Calculated properties

HfTiVTe6 (P3m1)
functional: DFT-LDA
magnetic moment: 0.1 μB per atom